SnIr5RhScB (Imm2, orthorhombic) / HSE / computed band gap 0.00 eV
CrY2C2(010) (Pnma, orthorhombic) / r²SCAN / work function 3.54 eV